Relaxed structures from a DFT study of the gas-phase oxidative addition MoHCp(CO)2 + N2H4 → MoH(NH2)2Cp(CO)2

They can include metastable forms and fragments. Learned potentials proposed many of the starting structures.

A free molecule (7 C, 10 H, 1 Mo, 2 N and 2 O atoms, singlet), relaxed in ωB97X-D3(BJ):
22
pbc="F F F"
Mo 0.144 -0.295 -0.299
C -0.304 1.901 0.734
H 0.321 2.743 0.446
C -0.053 1.015 1.784
H 0.8 1.046 2.458
C -1.017 -0.04 1.723
H -1.103 -0.863 2.431
C -1.898 0.233 0.633
H -2.789 -0.333 0.367
C -1.425 1.42 -0.009
H -1.88 1.916 -0.865
C -0.898 -0.447 -2.009
O -1.464 -0.576 -2.993
C -0.39 -2.207 0.097
O -0.665 -3.299 0.276
H 0.66 -1.444 -1.436
N 1.434 0.878 -1.394
H 1.402 0.878 -2.404
H 2.409 0.825 -1.129
N 1.916 -0.882 0.605
H 2.753 -0.622 0.1
H 2.046 -1.846 0.884

The reactants' complex (7 C, 10 H, 1 Mo, 2 N and 2 O atoms, singlet), relaxed in ωB97X-D3(BJ):
22
pbc="F F F"
Mo -0.282 -0.269 -0.427
C -1.195 0.09 1.688
H -1.297 -0.694 2.438
C -0.117 1.012 1.584
H 0.785 1.015 2.196
C -0.383 1.901 0.513
H 0.251 2.726 0.193
C -1.639 1.533 -0.06
H -2.141 2.047 -0.879
C -2.15 0.415 0.67
H -3.116 -0.063 0.519
C -0.726 -2.176 -0.479
O -1.04 -3.29 -0.517
C -0.956 -0.454 -2.241
O -1.373 -0.527 -3.316
H 0.732 0.377 -1.662
N 1.81 -0.999 0.015
H 2.046 -1.618 -0.754
H 1.803 -1.55 0.866
N 2.778 0.043 0.186
H 3.702 -0.294 -0.069
H 2.51 0.773 -0.465
